Calculated properties

## Na₂TiN₂ in Ibam
r2SCAN results
magnetic moment: 0.0 μB/atom